Crystal; Functional; Remark; Shortest bond from adsorbate C to surface Rh [Å]; Shortest bond from adsorbate Cl to surface Rh [Å]; Longest Al-C bond length within the adsorbate [Å]; Al-Cl bond length within the adsorbate [Å]
Al(CH3)3Cl adsorbed on Rh(111); rev-vdW-DF2; "a pose with a barely broken bond is lower; some starts fell apart, so it may be short-lived"; 2.09; 2.50; 2.48; 2.25